Calculated properties

r2SCAN predicts that tetragonal ordered SrSn0.5Si0.5N2 [I-4, No. 82] has a V/N of 15.0 Å3/atom. r²SCAN+rVV10 gives monoclinic CdZn2MnN16H32Cl8 [P2/m, No. 10] a calculated band-gap energy of 3.03 eV. HSE06 predicts that h-indium manganite [P6_3cm, No. 185] has a calculated band-gap energy of 2.49 eV. r2SCAN predicts that a (0001)-oriented rhombohedral Hf3Sn2C2 surface [R-3m, No. 166] has a surface formation energy of 0.12 J m-2. r2SCAN predicts that orthorhombic Ru4Pt3 [Pnma, No. 62] has a net spin moment of 0.00 μB per atom. r2SCAN gives orthorhombic CsVO2(SO4) [Pbcm, No. 57] a net spin moment of 0.00 μB per atom. r²SCAN+U gives cubic KWO3 [Pm-3m, No. 221] a calculated band-gap energy of 0.00 eV. LDA predicts that Zr5In7Ga5Sn3 [F222] has a volumetric mass density of 8.34 g/cc, an energy above the convex hull of competing phases of 18 meV per atom and a density of states at the Fermi level of 0.23 per eV per atom. r2SCAN predicts that orthorhombic HfFe6Si6 [Immm, No. 71] has a volumetric mass density of 6.99 g/cc, an energy above the convex hull of competing phases of 20 meV per atom, a cohesive energy of 5.15 eV atom⁻¹ and a density of states at the Fermi level of 0.47 per eV per atom. r2SCAN predicts that Ti5O9 [Cm] has a shear elastic modulus of 68 GPa and a modulus of elasticity in tension of 181 GPa. r2SCAN predicts that a (10-10)-oriented trigonal K2PtC2 surface [P-3m1, No. 164] has a surface formation energy of 0.28 J m-2. r2SCAN predicts that a (110)-oriented cubic Li4RhIrPd8Ag6In12 surface [F-43m, No. 216] (remark: on the Li2RhIrPd4Ag2In6 side of (110), next to Ir) has an activation barrier Ea for dissociative adsorption of CH4(g) calculated with the r2SCAN functional of 0.74 eV, a CH4 dissociation barrier relative to the adsorbed molecule at the r2SCAN level of 0.86 eV, an ETS(CH4 dissociation, r²SCAN) of 0.74 eV and a DFT-r2SCAN energy of side-by-side CH4 dissociation products of 0.07 eV.